Computed values

| formula | symmetry | method | result |
|---|---|---|---|
| Sc<sub>3</sub>CuPt | P2/m | optB88-vdW | density of states within about 0.2 eV of the Fermi energy 0.961 states/eV per atom |
| ScSi2 | Cmcm | r²SCAN | density of states within about 0.2 eV of the Fermi energy 0.361 states/eV per atom; Voigt–Reuss–Hill shear modulus 74.87 GPa; Young's modulus (Voigt–Reuss–Hill average) 177.2 GPa; VRH Poisson's ratio 0.183; v<sub>L</sub> (polycrystal) 7.617 km s⁻¹; shear sound speed (polycrystalline) 4.744 km s⁻¹ |